Simulation summary

Ti2VIr2CoAl2 (space group P-4m2), Zn substituting for Al, 1 in 8 | PBEsol | substitution energy E_sub 1.04 eV
MgZn2O3 (space group #156), Ga incorporated on the Zn sublattice (GaZn) (site 4 of 4), 1 in 16 | r2SCAN (remark: doubtful) | substitution energy E_sub 0.10 eV
Pd5CuIn2 (space group #55), Ag incorporated on the Cu sublattice (AgCu), 1 in 4 | SG4 (remark: doubtful: it includes the strain energy of another functional's geometry) | substitution energy E_sub 0.11 eV
Ag2CdGeS4 (space group #31), Hg incorporated on the Cd sublattice (HgCd), 1 in 4 | PBEsol | substitution energy E_sub 0.88 eV
ScIn2S4 (space group #74), Sn incorporated on the In sublattice (SnIn) (4-fold site), 1 in 8 | HSE06 (remark: doubtful: it includes the strain energy of another functional's geometry) | substitution energy E_sub 0.07 eV
RbSe (space group P31m), K substituting for Rb (site 1 of 2), 1 in 18 | PBEsol | substitution energy E_sub 0.00 eV
CdSnAsSb (space group #9), Ag incorporated on the Cd sublattice (AgCd), 1 in 8 | SevenNet-0 (machine-learned potential) | substitution energy E_sub 0.57 eV
CsCl-type MnPd, Cu incorporated on the Mn sublattice (CuMn), 1 in 16 | r2SCAN | substitution energy E_sub 0.53 eV
ordered Ta0.25Nb0.75Al3 (space group #10), Ni incorporated on the Al sublattice (NiAl) (site 1 of 6), 1 in 24 | optB86b-vdW (remark: doubtful: it includes the strain energy of another functional's geometry) | substitution energy E_sub 0.97 eV
GaPO2S2 (space group #1), Sb incorporated on the P sublattice (SbP), 1 in 6 | r2SCAN+D4+SOC (remark: doubtful: it includes the strain energy of another functional's geometry) | substitution energy E_sub 2.77 eV
Pd5Cu2Sb (space group #69), Bi incorporated on the Sb sublattice (BiSb), 1 in 4 | PBEsol | substitution energy E_sub 0.86 eV
Pb2Sn2Se3Te (space group #47), Ga incorporated on the Sn sublattice (GaSn), 1 in 8 | MACE-MPA-0 (machine-learned potential) | substitution energy E_sub 0.24 eV